Calculated properties

V<sub>15</sub>TiZn<sub>7</sub>GdO<sub>48</sub>(-111) surface (space group P1); DFT (r2SCAN); surface energy σ 0.6 J m⁻²
VCsO<sub>2</sub>Cl<sub>2</sub>(110) surface (space group Pnma); r²SCAN+rVV10; surface energy σ 0.2 J m⁻²
Hg<sub>2</sub>Rh(111) surface (space group P4/mmm); r²SCAN+rVV10; surface energy σ 1.2 J m⁻²
ordered In<sub>0.5</sub>Al<sub>0.5</sub>F<sub>2</sub>(100) surface (space group C2/c); DFT (r2SCAN); surface energy σ 0.1 J m⁻²
Ta<sub>2</sub>TlKTe<sub>2</sub>O<sub>12</sub>(101) surface (space group Imm2); DFT (r2SCAN) (remark: may be polar); surface energy σ 1.1 J m⁻²
Ag<sub>2</sub>VO<sub>4</sub>H(11-1) surface (space group P2<sub>1</sub>); r²SCAN+rVV10 (remark: perhaps lowered by a distortion); surface energy σ 0.6 J m⁻²
Zr3Ta2N6 (space group R-3m), (0001) surface; DFT (r2SCAN); surface energy σ 0.1 J m⁻²
Hf2W3Al (space group P63/mmc), (20-21) surface; DFT (r2SCAN); surface energy σ 2.8 J m⁻²